First-principles data

crystal	symmetry	system	functional	remark	result
cubic BN (F-43m) with Si on 1.56% of the N sites (1.3×10²¹ cm⁻³)	-	periodic array of neutral dopants, at the undoped r2SCAN lattice, site symmetry 3m, no spin-orbit coupling	TASK on r²SCAN geometries	not checked against measurements; another form is close in energy, and other methods may prefer it	calculated average energy of the next-to-lowest majority-spin dopant-induced band in the gap, from the valence band edge 1.69 eV; calculated E_min − E_VBM of the second-lowest majority-spin impurity band in the gap 1.55 eV; calculated top of the second-lowest majority-spin impurity band in the gap above the valence band edge 1.88 eV; fractional occupancy of the second-lowest impurity band in the band gap, majority spin 100 %; Si weight of the second-lowest majority-spin in-gap impurity band 26 %; weight of the second-lowest majority-spin in-gap impurity band on the atoms neighboring Si 29 %
bare anatase TiO2(101)	-	intact adsorbed CO, coverage 0.86 per nm²	r²SCAN on r²SCAN+rVV10 geometries	-	ΔVL on adsorption with respect to the adsorbate-free substrate -0.25 eV
amorphous multicomponent oxide with In, Ga and Zn cations in a mole ratio of 5:1:3	-	metal with a share of the trapped electrons at interstitial H (charge -1; with two electrons trapped on metals)	r²SCAN ΔSCF	not checked against measurements; a learned potential made the glass; without the cell's charged background, about 0.2 eV higher per unit of positive charge; most sites may ionize in a larger cell; most sites include a lasting rearrangement of the glass; most sites are probably less stable than at charge +1	site-averaged Zn 2p CLS (7 Zn sites, site BE minus mean Zn BE in the defect-free film) -0.02 eV; minimum Zn 2p core-level binding-energy shift over 7 Zn sites (relative to the Zn mean in the defect-free film) -0.09 eV; Zn 2p core-level binding energy shift relative to the Zn average in the defect-free film (maximum over 7 sites where the atom is Zn) 0.12 eV
hexagonal MoP	P-6m2, #187	vacancy-assisted silicon migration, P-substitutional, in a pair with V_P, rich limits at Δμ_i = 0 or zero vacancy formation energy, whichever is reached first, without other compounds	PBEsol on r²SCAN geometries	the same calculation in r2SCAN missed its lab check; diffusion in real samples may be far faster	activation energy of diffusion with equilibrium vacancies, Mo-rich 3.62 eV; activation energy of diffusion with equilibrium vacancies, P-rich 5.15 eV
bare molybdenum (110) substrate	-	band of the C-H stretch of CH3 bonded to Mo and Si (the lower in wavenumber of 2 such; 2 modes per cell) at the reacting site before the step Cl* + SiMe3* → SiMe3Cl (earlier: SiMe3Cl dissociates at its bond to Cl), cell area 1.1 nm²	DFT-PBEsol	-	d_avg of the bonds involved in the stretching mode 1.150 Å
clean, dimerized Si0.5Ge0.5(100) with p(2x2) dimer buckling	-	F atom (bonded to Si of the surface) of reacted SiF4 (split into F3Si (on Ge) and F (on Si)), surface coverage 0.82 nm⁻²	r²SCAN ΔSCF on r²SCAN+rVV10 geometries	its lab check passed, but had no case like this; one random arrangement of the alloy; other products may be lower	BE(F 1s) relative to E_vac of the surface prior to adsorption (single-line experimental calibration) 690.40 eV
a-Si3N4 with 4.3 NH2 sites/nm² and 4.3 NH sites/nm²	-	band of the rock of CH3 bonded to Si (mixed with the wag of NH2 bonded to Si; the 4th highest in wavenumber of 4 such; one mode per cell) at the reacting site after the step N-H* + SiMe3(NMe2) → N-SiMe3* + HNMe2, cell area 1.2 nm²	r²SCAN+rVV10	not checked against measurements; one small patch, and a learned potential made the glass; the product may have lower forms	surface-normal component of the infrared intensity per cell 11 km/mol
one carbon atom on suspended defect-free monolayer 1H-MoS2	-	-	r²SCAN+rVV10	r2SCAN+rVV10 missed the one such barrier measured; bonds of the sheet break open; a trap on the path costs more to leave; only between two bound sites, not for getting free	sheet-crossing barrier E_b referenced to the landing site 0.64 eV
amorphous multicomponent oxide with In, Ga and Zn cations in a mole ratio of 2:1:3	-	Zn atom (bonded to 5 O; 3.26 Å from the defect) at an O vacancy holding one H (charge -1; as H on metal; the missing O was bonded to 2 In and 1 Ga; nearest metals Ga at 2.0 Å, In at 2.4 Å, In at 2.4 Å, Zn at 3.1 Å and Ga at 3.1 Å)	HSE06 on r²SCAN geometries	such values missed their lab check; a learned potential made the glass; it may ionize in a larger cell; metals trap two of the electrons, and in HSE06 such forms are almost never as stable as charge +1; includes a lasting rearrangement of the glass	C_Q(⁶⁷Zn) 8.7 MHz
aqueous [Pt(SO4)(OH)(H2O)2]⁻	-	square planar, singlet, ligand bound by 1 sulfuryl O; ligand, in any protonation state: sulfate	B3LYP-D4/C-PCM with no outer waters	-	highest harmonic vibrational frequency 3774 cm⁻¹
Ru(Me-amd)2(CO)2 adsorbed on Ru(10-15) precovered with 10.6 B per nm²	-	1.69 nm² cell, Me-amd: N,N'-dimethylacetamidinate	rev-vdW-DF2	this method missed its lab check on clean surfaces; the surface itself rearranges; a bond is so stretched that an adsorbate may be little more than its pieces; an adsorbed state may be short-lived; the search may have missed a lower arrangement of the layer; the clean surface was searched harder than the layer; it binds differently on the clean surface	E_ads − E_ads(clean surface), positive if weaker 2.30 eV
the reaction cyclo[CH(O)CHCHCHCHCH]* → C6H6* + O* on Rh(100)	-	-	rev-vdW-DF2	-	O–C distance in the transition state, breaking bond 1.89 Å; abs(ν_imag) at the TS, rigid slab 425 cm⁻¹; net atomic Bader charges summed over the adsorbate in the transition state -0.72 e; zero-point energy correction to the forward activation energy -0.04 eV
amorphous In-Zn oxide (In:Zn = 1:2)	-	Zn atom (neighbours O at 1.94, 2.04 and 2.05 Å; H at 1.61 Å; nearest metal Zn at 3.05 Å; 1.61 Å from the defect) at two interstitial H from a split H2 (charge 0; as one H on metal and a hydroxyl; the metals nearest to either H are Zn at 1.6 Å, Zn at 2.4 Å, Zn at 2.4 Å, Zn at 2.5 Å and In at 2.6 Å)	HSE06 ΔSCF on r²SCAN geometries	not checked against measurements; a learned potential made the glass	E_B(Zn 2p) − ⟨E_B(Zn 2p, defect-free film)⟩ -0.21 eV
monoclinic HfO2	-	(Li_i–Mg_Hf) defect complex, charge 0, spin 1/2, about C1 symmetry, nucleus: Mg with 6 O at 2.01 to 2.27 Å and 1 Li at 2.35 Å, part of the defect, 2.26 Å from the atom with the most spin	PBEsol on HSE06 geometries	this charge is never the stable one; the isotropic part lacks core polarization	²⁵Mg isotropic hyperfine coupling constant 1.61 MHz; b(²⁵Mg) = (A∥ − a)/2 -0.12 MHz
C_Si at the coincidence-site interface between C54 TiSi2(001) and Ru(0001)	-	1 solute atom per 0.79 nm², 1:3 surface cell match, 29.9° rotation, Ru strained by 2% and 1.4%, a < b < c setting	DFT-PBEsol	the same calculation in r2SCAN missed its lab check; an idealized interface, with no sites tried inside the Ru; may depend strongly on the coverage; the conductor would break within itself first	Rice-Wang change in work of separation per solute atom, solute on the TiSi2 fracture surface (negative if embrittling) -1.52 eV
a-Si:H with 10 at.% H (H12Si108 model)	-	reaction Si-Si + CH3OH → Si-OCH3 + H-Si of one molecule with one Si-Si bond, at one representative 2.36 Å bond, attacked Si coordinated to 4 Si, leaving Si coordinated to 4 Si at 88°, 102° and 111° to that bond	r²SCAN+rVV10	a learned potential made the glass; some cells of the glass have a lower form; the highest of 3 saddles	ZPE correction to the barrier measured from the separated reactants (free gas and empty glass) -0.09 eV